crystal; symmetry; method; result; experiment
Mg2Hf5O12; P1; r2SCAN; static dielectric constant 19; Mg2Hf5O12 (phase not stated): static permittivity 22 (polycrystalline single-phase film)
(110) ZnTcO3F3 surface; Pmn21; DD-RSH-CAM, as a correction to r2SCAN+rVV10; "ionisation energy by DD-RSH-CAM 11.31 eV; electron affinity by DD-RSH-CAM 5.41 eV"; -
Ga(NH2)F2; Pnma; r2SCAN, averaged at 300 K, over all directions; mean hole mass 2.27 mₑ; -
RhCdSn; Amm2; r2SCAN; bulk modulus 109 GPa; -
Mg8Sn3Se14; P2/c; r2SCAN+rVV10; volume 23 Å³ per atom; -
Ba3Fe2O6; I4/mmm; r2SCAN+U; formation energy -2.5 eV per atom; -
Pt8Sn; I4/mmm; r2SCAN; "density 19.75 g/cm³; energy above competing phases 5 meV/atom; cohesive energy 5.58 eV/atom; states at Fermi level 1.00 per eV per atom"; -
Ca6HfO8; Fm-3m; HSE06; formation energy -3.2 eV per atom; -
Ca4IrIn; F-43m; r2SCAN; formation energy -0.4 eV per atom; -
niobium arsenide; Pmmn; r2SCAN; "density 7.99 g/cm³; energy above competing phases 40 meV/atom; cohesive energy 5.40 eV/atom; states at Fermi level 0.31 per eV per atom"; NbAs (tetragonal, I41md): density 7.93 g/cm³
caesium borohydride; F-43m; HSE06; calculated least direct gap 6.86 eV; -
ScTi5C4N2; Pmmm; r2SCAN; calculated band gap 0.0 eV; -